First-principles data

Compound, Symmetry, System, Method, Remark, Result
Ru-Al compound RuAl, #221, "under uniaxial strain perpendicular to (110), in-plane lattice parameters fixed", DFT-r2SCAN, "run without spin, though a magnetic state lies lower at the highest stress", smallest Christoffel matrix eigenvalue ρv² over all directions at 12% tensile strain 51.2 GPa; smallest Christoffel matrix eigenvalue ρv² over all directions at 15% tensile strain 37.9 GPa
zinc-blende AlAs, F-43m, "vacancy on As's site, charge +3", DFT-PBEsol, a lower structure may have been missed; this charge state may not be the stable one, aluminum–vacancy separation for the 4 closest aluminum atoms 3.04 Å
"Si(100)-(2×1) with two F atoms per dimer, one at each end", -, "reacted H2O2 (split into 2 × OH (on Si)), adsorbed at a surface density of 0.85 × 10¹⁴ per cm²", r²SCAN on r²SCAN+rVV10 geometries, other products may be lower, E_vac(with adsorbate) − E_vac(without adsorbate) -0.48 eV
initially bare β-Si3N4(10-10) surface after substitution of 3 Cl for each of 2.3 N atoms per nm², -, lateral cell area of 1.32 nm², r²SCAN+rVV10, "a rebuilt layer, which a real surface needn't reach", HOMO level of the slab's upper half relative to vacuum -6.14 eV; CBM of the slab's upper half vs. vacuum -2.21 eV
Al2O3 on InGa3Zn2O8 (both amorphous), -, O atom (bonded to 2 Ga at 1.88 to 1.89 Å and 1 In at 2.07 Å; 1.1 Å into the amorphous InGa3Zn2O8 from the interface) in a stack, HSE06 ΔSCF, atoms' shifts narrowly missed their lab check; one small model of the interface, O 1s BE shift (reference: mean peak position inside the amorphous InGa3Zn2O8 film) -0.08 eV
SiH3SiH2(ads) → SiH3(ads) + SiH2(ads) on Si-terminated t-MoSi2(112), -, -, harmonic transition-state theory on rev-vdW-DF2, this method missed its lab check on barriers, "log10 of the forward rate coefficient in s⁻¹ at 200 °C 6.3; log10 of the forward rate coefficient in s⁻¹ at 300 °C 7.4; log10 of the forward rate coefficient in s⁻¹ at 400 °C 8.2; log10 of the site-normalized backward rate constant in s⁻¹ at unit coverages, 300 °C 3.2"
Si-terminated ZrSi2(021) surface with an adsorbed layer of atomic nitrogen (lattice constants c < a < b), -, simulation cell of 0.92 nm² in the surface plane, rev-vdW-DF2, -, electron work function at a surface coverage of 1.1 nm⁻² 4.81 eV; average Bader charge per adsorbate at a coverage of 1.1 nm⁻² -2.08 e; electron work function at a surface coverage of 4.4 nm⁻² 4.51 eV; average Bader charge per adsorbate at a coverage of 4.4 nm⁻² -2.09 e
wurtzite GaN, -, "Er_Ga defect, Δμ_i = 0 for all elements, relative to the elemental phases", DFT-HSE06, the guest's 4f shell is frozen; not checked against measurements, "ΔH_f (E_F = E_VBM + E_g/2) -0.87 eV; favoured charge state with the Fermi energy at the middle of the band gap 0.00 e; formation energy (charge 0, Fermi level at VBM) -0.87 eV"
"Al0.75Sc0.25N (wurtzite), Y content 8.33% of cation sites", -, "(0001) film, -3% epitaxial strain, one Al32Sc12Y4N48 SQS supercell, single-domain state", DFT-PBEsol, the same calculation in r2SCAN+rVV10 missed its lab check, "d33,eff of a clamped film along the film normal 6.49 pm/V"
tantalum phosphide TaP, #109, -, DFT-r2SCAN, not checked against measurements, bulk Sharvin conductance per unit area in the [100] direction at room temperature 0.0511 ×10¹⁵ S/m²
Ni3Al, Pm-3m, "H trapped at a vacancy of Ni, H next to 5 Ni", RPBE on rescaled r²SCAN geometries, "not checked against measurements; run without spin, though r2SCAN would give the crystal moments", "binding energy of interstitial hydrogen to the vacancy excluding ZPE (positive for attraction) 0.21 eV; H–vacancy binding energy (relative to interstitial H, positive for attraction, with r2SCAN ZPE correction) 0.21 eV"
a free-standing (101) film of 6 cation layers cut from tetragonal (P42/nmc) HfO2, -, "indexed on a 3.6 × 3.6 × 5.2 Å cell, bare, doped with 1 La for Hf and 1 F for O per 45 Å² cell, dopants in the outermost cation layer", LDA on r²SCAN+rVV10 geometries, not checked against measurements; the doped film is only metastable, solution energy (taking up hexagonal La2O3 and HF and giving off monoclinic HfO2 and H2O) -3.031 eV per La; dopant-induced shift in the vacuum-level step ΔE_vac (dopant side minus far side) -0.49 eV
"hydroxylated monoclinic HfO2(-111) with 2.3 terminal OH, 2.3 bridging OH and 2.3 H2O per nm², with MoF6 adsorbed", -, "coverage 0.76 × 10¹⁴ cm⁻², molecular state", r²SCAN+rVV10, a bond of the surface opens, "E_def,surf 2.61 eV; adsorbate deformation energy 4.54 eV; interaction energy between the deformed adsorbate and the deformed surface -9.82 eV; nonlocal dispersion contribution to the adsorption energy -0.60 eV"
5-layer stack of WS2 in AbA CaC AbA CaC AcA stacking, -, "atomic planes listed from the bottom, A/B/C for anions and a/b/c for cations", rev-vdW-DF2 with spin-orbit coupling, not checked against measurements, mean electrostatic potential at the atomic positions in layer 2 referenced to that in layer 1 (bottom layer counted first) 68.0 mV; mean electrostatic potential at the atomic positions in layer 3 referenced to that in layer 2 (bottom layer counted first) -59.2 mV; mean electrostatic potential at the atomic positions in layer 4 referenced to that in layer 3 (bottom layer counted first) 59.0 mV; mean electrostatic potential at the atomic positions in layer 5 referenced to that in layer 4 (bottom layer counted first) -8.3 mV
InN, P63mc, "threading screw (c-type) dislocation, Burgers vector [0001], line along [0001], lowest core structure found, dipole array with cores 20 Å apart", DFT-r2SCAN, not checked against measurements, (ΔV/V_bulk)_min of the atomic Voronoi cells at the core -12.6 %; most positive relative deviation of a core atom's Voronoi cell volume from its bulk value 15.0 %
gaseous RhF2(NH2), -, name: amidodifluororhodium, ωB97M-V//ωB97X-D3(BJ), a ground state's spin is unsure, rhodium 4d content of the orbital vacated by vertical electron removal 74 %; fluorine 2p content of the orbital vacated by vertical electron removal 16 %; rhodium 5s content of the orbital vacated by vertical electron removal 5 %; RMS radius of the vertically ionized orbital 1.2 Å
gas-phase dissociative ionization e⁻ + Bi(vinyl)2 → Bi(vinyl) + C2H3⁺ + 2 e⁻, -, -, ωB97M-V//ωB97X-D3(BJ), not checked against measurements, thermodynamic threshold (T = 0 K) 10.67 eV
the gas-phase dissociative electron attachment e⁻ + Cu(NH2) → Cu + NH2⁻, -, -, PBE0-D3(BJ)//ωB97X-D3(BJ), not checked against measurements, thermodynamic threshold (T = 0 K) 1.85 eV
reaction Sc(SiH3)Cl2(g) + e⁻ → ScCl2⁺(g) + SiH3(g) + 2e⁻, -, -, B2GP-PLYP-D3(BJ)//ωB97X-D3(BJ), not checked against measurements, thermodynamic threshold (T = 0 K) 9.54 eV
titanium-doped R3m InGaZnO4 with a dopant concentration of 3.1×10²¹ cm⁻³ (25% of the indium sites), -, "Ga/Zn layer-ordered crystal, periodic neutral dopants, pristine r2SCAN cell, no SOC", LAK on r²SCAN geometries, "not checked against measurements; dopant states pin the Fermi level, so the carrier count is an estimate", Ti share of the CB edge 5.3 %; CBM spin splitting (minority − majority) 0.046 eV
amorphous InGaZnO4 of low density (5.53 g/cm³), -, "In atom (bonded to 5 O at 2.10 to 2.28 Å), defect-free, quenched sample 5", HSE06 on r²SCAN geometries, "such values missed their lab check, which had only other elements; a learned potential made the glass", nuclear quadrupole interaction constant C_Q(¹¹⁵In) -198 MHz
hydroxyl-terminated α-Al2O3(0001) (15.3 μ-OH/nm²), -, "band of the bend of OH bonded to two Al (2 modes per cell) at the reacting site after the step O-H* + SiH2Cl2 → O-SiH2Cl* + HCl, lateral cell size 1.4 nm²", DFT-PBEsol, "not checked against measurements; the product may have lower forms; less sure, as it couples to atoms that were held", infrared intensity per cell for polarization perpendicular to the surface 26 km/mol
"vacancy-compensated Nd-doped Pca2₁ ZrO2, Nd on 6.25% of cation sites and vacancies on 1.56% of O sites", -, "zero pressure, single Zr30Nd2O63 SQS realization, uniform (no nucleation or domain walls) switching via Pbcm with through-plane O displacement past the cations", r²SCAN+rVV10, this method missed its lab check; real films switch at far lower fields, "intrinsic E_c from the steepest slope of the path (forward) 14.5 MV/cm; intrinsic coercive field for backward switching, from the steepest slope of the energy path 13.8 MV/cm"
reaction iPr-dad* → 2 CH3CH(CH3)NCH* on Ni(111), -, "iPr-dad: 1,4-diisopropyl-1,4-diazabutadiene", optB88-vdW//rev-vdW-DF2, not checked against measurements, reaction energy at infinite separation of the adsorbed species -0.09 eV